DFT results

When an O atom (bonded to 1 Ga and 2 Zn; 3.50 Å from the defect) at an O vacancy holding one H (charge -1; as H on metal; the missing O was bonded to 1 Ga and 2 Zn; nearest metals Ga at 1.8 Å, Zn at 2.3 Å, Zn at 2.7 Å, In at 3.1 Å and Ga at 3.8 Å) in amorphous InGaZnO4 of low density (4.75 g/cm³) is calculated with r2SCAN (remark: such values missed their lab check; a learned potential made the glass; metals trap two of the electrons, and in HSE06 such forms are almost never as stable as charge +1), the nuclear quadrupole coupling constant C_Q of ¹⁷O is 4.73 MHz and the asymmetry parameter η of the electric field gradient tensor is 0.66.